Calculated properties

According to r²SCAN, S1 Sc4 in #166 has a lowest zone-center optical phonon frequency (negative if imaginary) of 82.82 cm-1. According to rVV10, Al2 Ga1 Zr1 in #139 (at 20 GPa) has a volume of 15.4 A^3/atom. According to GGA-PBEsol, In1 Zn1 Zr1 in #194 (remark: doubtful) has an ωp (basal plane) of 3.330 eV. At the r²SCAN+SOC level, N3 Sc2 Ti1 in #71 shows a volume of 10.6 A^3/atom. According to GGA-PBEsol, Mo2 Si6 W1 in #21 has a volume of 13.3 A^3/atom. At the r²SCAN level, As2 Ga5 P2 Sb1 in #160 (at 3 GPa) shows a lowest zone-center optical phonon frequency (negative if imaginary) of 39.99 cm-1. At the GGA-PBEsol level, B3 Ir2 in #194 (remark: without LO-TO splitting) shows a top zone-centre optical mode of 677 cm-1. According to vdW-DF-cx, Ag1 Al1 Hf1 Pd1 in #216 has a D(E) averaged from about 0.2 eV below to about 0.2 eV above EF of 0.394 states/eV per atom and a mean Fermi velocity ⟨vF⟩ of 5.272 10⁵ m/s. At the r²SCAN level, Ga4 O8 Si1 in #12 (+4.5% equibiaxial strain in (001)) shows a strain energy per atom of 45.64 meV/atom and an average in-plane stress (tensile positive) of 14.88 GPa. According to HLE16, As1 O3 Sc1 in #160 has a harmonic mean of the directional hole effective masses of 2.422 m_0. At the GGA-PBEsol level, Fe2CrCSn in P4/mmm (-1.5% uniaxial strain along [001]) shows a D(E) averaged from about 0.2 eV below to about 0.2 eV above EF of 0.883 states/eV per atom, a spin polarization near EF of -7.85 %, a largest local spin magnetic moment μ_spin of 1.036 Bohr magnetons, a strain energy per atom of 3.437 meV/atom and a uniaxial normal stress (compression negative) of -6.606 GPa. According to GGA-PBEsol, Ag1 Au2 Ca1 Zn2 in #164 has a lowest zone-center optical phonon frequency (negative if imaginary) of 59.99 cm-1.